| Compound | Theory | Remark | Result |
|---|---|---|---|
| MoS₂ monolayer covered by a-Sc₂Si₂O₇ | dielectric-dependent PBE0 | a learned potential made the glass; this method failed its lab check | calculated gate dielectric bandgap 7.461 eV |
| NiS (112̄0) on top of CrB₄ (101) | r2SCAN+rVV10 | - | W_sep 1.93 J m⁻²; shortest interfacial contact distance 1.87 Å; work function of NiS minus that of CrB₄ 0.17 eV |
| Tl on top of AlGaAs₂ (110) | r2SCAN | - | interfacial energy 0.77 J m⁻² |
| Si0.59375Ge0.40625/Si0.90625Sn0.09375 on Si0.75Ge0.25(001) | HSE06 + spin-orbit coupling | - | ΔEc (Si₀.₉₀₆₂₅Sn₀.₀₉₃₇₅ relative to Si₀.₅₉₃₇₅Ge₀.₄₀₆₂₅) -0.169 eV; ΔEv (Si₀.₅₉₃₇₅Ge₀.₄₀₆₂₅ relative to Si₀.₉₀₆₂₅Sn₀.₀₉₃₇₅) 0.036 eV; calculated energy gap of Si₀.₅₉₃₇₅Ge₀.₄₀₆₂₅ 0.951 eV; calculated energy gap of Si₀.₉₀₆₂₅Sn₀.₀₉₃₇₅ 0.818 eV |